DFT results

Q: What does harmonic transition-state theory on optB88-vdW//rev-vdW-DF2 give for the reaction Ir(hfac)(a) + O(a) → Ir(CF3C(O)CC(CF3)O)(a) + OH(a) on Ir(100) (hfac: hexafluoroacetylacetonate) (remark: the same calculation in rev-vdW-DF2 missed its lab check on barriers)?
A: The log10 of the forward rate constant in s⁻¹ (200 °C, per site at unit coverages) is 3.3, the log10 of the forward rate constant in s⁻¹ (300 °C, per site at unit coverages) is 5.1, the log10 of the forward rate constant in s⁻¹ (400 °C, per site at unit coverages) is 6.3 and the log10 of the backward rate constant in s⁻¹ (300 °C, per site at unit coverages) is 1.4.

Task: estimate the harmonic transition-state theory on optB88-vdW//rev-vdW-DF2 result for the reaction MoO2(acac)2* → MoO2(acac)* + acac* on Mo(321) precovered with 16.2 B per nm² (1.67 nm² cell, acac: acetylacetonate) (remark: the same calculation in rev-vdW-DF2 missed its lab check on clean surfaces' barriers; the barrier may be too high, as the path starts above the reactants' lowest state; may be too fast, as any rise to the separated fragments isn't counted).
Answer: log10 of the forward rate constant in s⁻¹ (200 °C) -3.2, log10 of the forward rate constant in s⁻¹ (300 °C) -0.5, log10 of the forward rate constant in s⁻¹ (400 °C) 1.4 and log10 of the reaction probability per collision from the gas (300 °C) 0.0